Calculated properties

[r²SCAN] Ti5Al2CN2 [R3m], (01-15) surface: surface energy = 2.1 J/m²